First-principles data

When an O atom (bonded to 2 In and 1 Ga; 3.17 Å from the defect) at an O vacancy (charge +2; the missing O was bonded to 3 In and 1 Ga; nearest metals In at 2.3 Å, In at 2.4 Å, Ga at 2.4 Å, In at 2.5 Å and Ga at 3.7 Å) in amorphous phase of In-Ga-Zn-O with 3:2:1 cation stoichiometry is calculated with HSE06 on r2SCAN geometries (remark: such values missed their lab check; a learned potential made the glass), the quadrupole coupling C_Q of ¹⁷O is 5.44 MHz.
When NaCl-type CaO with 4 Zn substituted for Ca per 16 formula units (Cm (No. 8), single SQS cell at zero stress, a ≤ b ≤ c in the pseudocubic setting) is calculated with LDA (remark: not checked against measurements; functionals give different space groups; the cell is polar, so this may be a frozen ferroelectric's response; includes local shifts around the defects), the ionic polarization from formal charges is 7.1 μC/cm².
When a Ga atom (bonded to 5 O; 3.66 Å from the defect) at an O vacancy holding one H (charge -1; as H on metal; the missing O was bonded to 2 Ga and 1 Zn; nearest metals Zn at 1.8 Å, Ga at 1.8 Å, Ga at 2.4 Å, Ga at 3.0 Å and Ga at 3.2 Å) in amorphous oxide of Ga and Zn in the atomic ratio 2:1 is calculated with LAK on r2SCAN geometries (remark: such values missed their lab check; a learned potential made the glass; it may ionize in a larger cell; metals trap two of the electrons), the quadrupole coupling C_Q of ⁷¹Ga is 30.6 MHz.
When the ligand transfer F* + BF2Cl → Cl* + BF3, which hands Cl to a top Si atom (originally bonded to 3 O and 1 F) on α-cristobalite SiO₂(101), θ(F) = 4.9 nm⁻² (in-plane supercell area: 1.63 nm2) is calculated with ωB97M-V//r2SCAN+rVV10 (remark: r2SCAN+rVV10 missed its lab check on barriers), the activation barrier (from the adsorbed state) is 1.31 eV, the transition-state energy (relative to the separated reactants) is 1.01 eV, the reverse barrier (from the adsorbed products) is 1.42 eV and the overall barrier (largest rise from any state to a later one, desorption included) is 1.31 eV.
We ran transition-state theory on HSE06-D3(BJ) on r2SCAN+rVV10 geometries on one F atom on freestanding h-BN monolayer with a V_B defect having its 3 rim sites occupied by substitutional O (remark: not checked against measurements; bonds of the sheet break open; rough, by a factor of ten or more; no tunnelling) and found that its log10 of the rate of crossing the barrier through the sheet in s⁻¹ (from where it lands, 25 °C) is -13.6 and its log10 of the rate of crossing the barrier through the sheet in s⁻¹ (from where it lands, 400 °C) is 1.0.
When SiH(GeH₃)₂–OH + H2O (aqueous Si–O cleavage assisted by H₃PO₄, SiGe cluster model) (with 3 extra explicit water molecules and 1 M etchant, via an associative route) is calculated with r2SCAN-D4/SMD//B3LYP-D4 (remark: this method missed its lab check; the change with temperature is unreliable), the log10 of the Eyring rate per bond in s⁻¹ (80 °C, 1 mol/L of etchant) is 0.9 and the log10 of the Eyring rate per bond in s⁻¹ (160 °C, 1 mol/L of etchant) is 1.3.
We ran r2SCAN on an O atom (bonded to 2 Ga and 1 Zn at 1.81 to 1.95 Å) (the higher in coupling of 2 such) in amorphous oxide of Ga and Zn in the atomic ratio 1:1 (pristine, quenched model 4) (remark: such values missed their lab check; a learned potential made the glass) and found that its quadrupole coupling C_Q of ¹⁷O is 5.21 MHz and its field-gradient asymmetry η is 0.18.
When the aqueous cleavage of the Si-O bond of Si(OH)3-OB(OH)2 (a cluster model of borosilicate glass) by H2PO4⁻ (3 further explicit waters, etchant at 1 mol/L, associative path) is calculated with PBE0-D3(BJ)/SMD//B3LYP-D4 (remark: this method missed its lab check), the Gibbs energy barrier at 25 °C (largest rise from the reactants or any minimum reached first) is 52.9 kJ/mol and the log10 of the Eyring rate per bond in s⁻¹ (25 °C, 1 mol/L of etchant) is 3.5.